Crystal	System	Functional	Unit-cell edge length a [Å]	avg. NN distance r_NN [Å]	Vertical distance between the top and bottom atoms [Å]
ReSTe	sheet	PBE	3.261	2.516	3.523